First-principles data

[LAK on r²SCAN geometries] amorphous InGaZnO4 of low density (4.75 g/cm³), In atom (bonded to 6 O at 2.09 to 2.48 Å), defect-free, quenched sample 2 (remark: such values missed their lab check, which had only other elements; a learned potential made the glass): indium-115 quadrupolar coupling C_Q = -211 MHz